First-principles data

B2 RbBr | EOM-CCSD | average optical absorption energy of the F center from EOM-CCSD: 2.63 eV | lowest F-center absorption energy (EOM-CCSD): 2.63 eV | energy splitting ΔE of the F center's optical absorption band in EOM-CCSD: 0.00 eV
rhombohedral Rb$_4$MgBr$_6$ [R$\bar{3}$c, #167] | EOM-CCSD | average optical absorption energy of the F center from EOM-CCSD: 2.71 eV | lowest F-center absorption energy (EOM-CCSD): 2.27 eV | energy splitting ΔE of the F center's optical absorption band in EOM-CCSD: 0.80 eV
trigonal SrMg$_2$F$_6$ [P$\bar{3}$1m, #162] | EOM-CCSD | average optical absorption energy of the F center from EOM-CCSD: 4.67 eV | lowest F-center absorption energy (EOM-CCSD): 4.25 eV | energy splitting ΔE of the F center's optical absorption band in EOM-CCSD: 0.85 eV
tetragonal K$_2$CaF$_4$ [I4/mmm, #139] | EOM-CCSD | average optical absorption energy of the F center from EOM-CCSD: 3.09 eV | lowest F-center absorption energy (EOM-CCSD): 2.88 eV | energy splitting ΔE of the F center's optical absorption band in EOM-CCSD: 0.64 eV